Simulation summary

We ran DD-PBE0 on HSE06 geometries on Nb on Hf's site next to S on O's site in monoclinic HfO2 (P21/c) (charge -1, spin 1, on the O site with 3 Hf at a mean 2.08 Å, about C1 symmetry, nucleus: Hf with 7 O at 2.05 to 2.26 Å, 3.31 Å from the atom with the most spin) and found that its net spin on the atom (in its Voronoi cell) is 0.009 electrons.